DFT results

According to r2SCAN meta-GGA, AgAl2O3I (Cm) has a density of states within about 0.2 eV of the Fermi level of 0.043 states/eV per atom.
At the revTPSS level, Lu2AsBi (R-3m) shows a density of states within about 0.2 eV of the Fermi level of 0.221 states/eV per atom and a mean Fermi velocity of 7.219 10⁵ m/s.
At the DFT (PBEsol) level, Nb2PtPd (P4/mmm) shows a density of states within about 0.2 eV of the Fermi level of 0.684 states/eV per atom, a shear modulus (Hill average) of 106.0 GPa, a Young's modulus (Hill average) of 276.5 GPa, an elastic constant C11 of 301.6 GPa, an elastic constant C12 of 220.3 GPa and an elastic constant C13 of 169.1 GPa.
According to DFT-LDA, platinum diselenide (PtSe2) (R-3m) (under 2 GPa) has a density of states within about 0.2 eV of the Fermi level of 0.115 states/eV per atom.
At the TM level, TaNb2Mn (Immm) shows a density of states within about 0.2 eV of the Fermi level of 0.614 states/eV per atom and a mean Fermi velocity of 5.057 10⁵ m/s.
According to LDA (VWN), SrLuPt2Ga2 (P-3m1) has a density of states within about 0.2 eV of the Fermi level of 0.528 states/eV per atom.
At the LDA (VWN)+SOC level, Hf2CSb (P63/mmc) shows a density of states within about 0.2 eV of the Fermi level of 0.476 states/eV per atom.
According to HSE06 hybrid DFT, CuAl4Si (R-3m) (at the lattice parameters of PtAl4Si) (remark: doubtful: the k-mesh, or the interpolation on it, may be too coarse) has a density of states within about 0.2 eV of the Fermi level of 0.288 states/eV per atom.